DFT results

- Rb2OsTaO6 (Imma): r2SCAN E_form -2.09 eV atom⁻¹
- triclinic Na7Re2N7 (P1, #1): r2SCAN E_form -0.41 eV atom⁻¹
- cubic CsTlMnCl6 (F-43m, #216): PBE+U E_form -1.38 eV atom⁻¹
- Fe4Rh3Ir (Im-3m): r2SCAN E_form -0.22 eV atom⁻¹
- cubic Cs2YbCdF6 (Fm-3m, #225): r2SCAN E_form -3.18 eV atom⁻¹
- Ba2SnTe3 (Pmn21): r²SCAN+rVV10 E_form -1.46 eV atom⁻¹
- KAu5S4 (I4/m): HSE06 E_form -0.28 eV atom⁻¹
- rhombohedral MgHfO3 (R32, #155): PBE0 E_form -3.25 eV atom⁻¹
- ClO2 (P-1): r²SCAN+D4 E_form 0.11 eV atom⁻¹
- RbLiCrO4 (P63): PBE E_form -2.07 eV atom⁻¹
- Y4Zn2Bi3 (P63/mmc): r2SCAN E_form -0.86 eV atom⁻¹
- Eu2VBr6 (R-3): PBE E_form -1.62 eV atom⁻¹
- cubic Hf2SnN4 (Fd-3m, #227): r²SCAN+rVV10 E_form -1.30 eV atom⁻¹
- orthorhombic YSc3Rh (Pbcm, #57): PBE E_form -0.40 eV atom⁻¹
- monoclinic Cu2Mn3O8 (C2/m, #12): PBE E_form -1.32 eV atom⁻¹
- hexagonal Li2CuAl3 (P63/mmc, #194): PBE E_form -0.16 eV atom⁻¹